TaNbNi2Si2 (space group Pmn21) was studied in vdW-DF-cx, where its density of states within about 0.4 eV of the Fermi level equals 0.592 states/eV per atom. Within N12, Fe$_{5}$Te$_{8}$ (space group C2/m, #12) (at the lattice parameters of V$_{5}$Te$_{8}$) is found to have a density of states within about 0.4 eV of the Fermi level of 0.956 states/eV per atom, a spin polarisation near the Fermi level of -30.56 % and a largest spin moment on one atom of 1.796 μB. ordered Ta$_{0.5}$Nb$_{0.5}$C (space group Cm, #8) was studied in LDA, where its density of states within about 0.4 eV of the Fermi level equals 0.340 states/eV per atom. Within HSE, Al2TiN3 (space group Cmmm) (on the lattice of Sc2TiN3) is found to have a density of states within about 0.4 eV of the Fermi level of 0.168 states/eV per atom. Within GGA-PBEsol, V$_{2}$PdAgS$_{4}$ (space group P312, #149) is found to have a density of states within about 0.4 eV of the Fermi level of 0.467 states/eV per atom. Within GGA-PBEsol, AgCuHgGeTe$_{4}$ (space group C2, #5) (C2-ordered) is found to have a density of states within about 0.4 eV of the Fermi level of 0.375 states/eV per atom and an energy relative to the I-4 order of 60.00 meV/atom. Pt$_{4}$NiAg (space group P4/mmm, #123) (spin polarization neglected) was studied in LAK, where its density of states within about 0.4 eV of the Fermi level equals 1.095 states/eV per atom. Hf$_{4}$NbMoN$_{6}$ (space group Amm2, #38) was studied in PBEsol+SOC, where its density of states within about 0.4 eV of the Fermi level equals 0.330 states/eV per atom. Within HSE, ordered Mn$_{8}$Sn$_{0.5}$Ge$_{0.5}$ (space group C2/m, #12) is found to have a density of states within about 0.4 eV of the Fermi level of 0.517 states/eV per atom. Ta$_{2}$TiSiC$_{4}$ (space group P3m1, #156) (P3m1-ordered, unlike-pair fraction 30%) was studied in r²SCAN, where its density of states within about 0.4 eV of the Fermi level equals 0.333 states/eV per atom and its energy relative to the P3m1 order with 40% unlike pairs equals -10.51 meV/atom. Ca$_{8}$Pd$_{6}$CuAg (space group Fmm2, #42) (under biaxial strain of -4.5% in the (100) plane, other dimensions fixed) was studied in vdW-DF, where its density of states within about 0.4 eV of the Fermi level equals 0.372 states/eV per atom. Within revTPSS, ordered Sc$_{4.5}$Al$_{1.5}$N (space group P$\bar{3}$m1, #164) (at 12 gigapascals) (remark: doubtful: the average over energy may be far from the value at the Fermi level itself, and can even change the other way) is found to have a density of states within about 0.4 eV of the Fermi level of 0.705 states/eV per atom.